{"compound": "Ge(111):H", "system": "reaction SiH3CH3(g) + H* → SiH2CH3* + H2(g) (exchange with a surface group; the two bonds swap partners) at a surface Ge atom, surface cell area 1.25 nm²", "method": "r²SCAN+rVV10", "ΔZPE‡ (transition state minus adsorbed state) [eV]": -0.05, "zero-point correction to E_TS, with the separated reactants as the zero of energy [eV]": -0.02, "zero-point energy correction to the adsorption energy before reaction [eV]": 0.02, "ΔZPE of reaction (separated reactants → separated products) [eV]": -0.10}
{"compound": "(001)-oriented SnF₄ surface", "system": "ligand transfer F* + SiCl3(CH3) → Cl* + SiFCl2(CH3), which hands Cl to a top Sn atom (originally bonded to 6 F), surface unit cell of 1.65 nm²", "method": "r²SCAN+rVV10", "zero-point energy correction to the activation barrier, relative to the adsorbed state [eV]": 0.00, "ZPE(TS) − ZPE(separated reactants) [eV]": 0.02, "zero-point correction to the adsorption energy before reaction [eV]": 0.02, "ΔZPE of reaction (separated reactants → separated products) [eV]": 0.01}
{"compound": "Si0.5Ge0.5(100)-(2×1), with one Cl on each dimer atom", "system": "etch step (*Ge)(*Si)SiCl2 + HCl(g) → (*Si)SiCl3 + *GeH (HCl breaking the Si-Ge back bond; once the site has reacted with 1 HCl), 1.22 nm² cell", "method": "r²SCAN+rVV10", "remark": "includes the strain of a crowded layer; one random arrangement of the alloy; other bonds change too", "zero-point energy correction to the activation barrier, relative to the adsorbed state [eV]": -0.08, "ZPE(TS) − ZPE(separated reactants) [eV]": -0.05}
{"compound": "otherwise H-passivated Si(001)-2×1 surface", "system": "reaction SiH2Br2(g) → SiH2Br* + Br* (dissociative adsorption) at neighbouring atoms of two dimers in one row (bare Si and bare Si), surface cell area 2.36 nm²", "method": "r²SCAN+rVV10", "ΔZPE‡ (transition state minus adsorbed state) [eV]": -0.01, "zero-point correction to E_TS, with the separated reactants as the zero of energy [eV]": -0.01, "zero-point energy correction to the adsorption energy before reaction [eV]": 0.00, "ZPE(product) − ZPE(separated reactants) [eV]": 0.02}